First-principles data

Ga2 La1 Pd2 Sc1 (space group P-3m1, #164) | PBEsol+DMFT | largest persistent d-electron local moment in the paramagnet 0.017 μB | maximum equal-time d-shell moment 0.770 μB | m*/m_band 1.005